| Formula | Symmetry | Functional | Remark | Energy relative to the composition-weighted average of Mg4SnTe5 and Mg4SnSe5 in their Imm2 forms [meV per atom] |
|---|---|---|---|---|
| Mg4SnTeSe4 | Cm | PET-OMat-S (machine-learned potential) | doubtful: the cell and its end members may not have kept one structure | 10.08 |